Computed values

A (11-20)-oriented surface of AgNi (P-6m2) (film 4.0 angstroms in thickness) was studied in DFT (PBEsol), where its spin polarisation in the vicinity of the Fermi level equals -69.57 %. Nb4Li3NaO12 (C2) was studied in DFT (PBEsol), where its Hill shear modulus equals 32.28 GPa, its isotropic Young's modulus in the Voigt–Reuss–Hill (VRH) scheme equals 83.63 GPa, its maximum zone-centre vibrational frequency of the computational cell equals 811.1 cm-1, its Poisson's ratio (Voigt–Reuss–Hill average) equals 0.295, its longitudinal acoustic velocity (polycrystalline average) equals 5.162 km/s and its shear sound speed (polycrystalline) equals 2.782 km/s. The (110) surface of α-CsCl (Pm-3m) (11.5 Å film) was studied in HSE06@PBE, where its calculated band gap equals 5.65 eV. As measured, bulk CsCl (Pm-3m) has a band gap of 8.2 eV. Within DFT (PBEsol), a (001)-oriented surface of monoclinic PdBi2 (film 11.2 angstroms in thickness) (remark: doubtful: it includes the strain energy of another functional's geometry) is found to have an E_surf of 0.50 J/m2.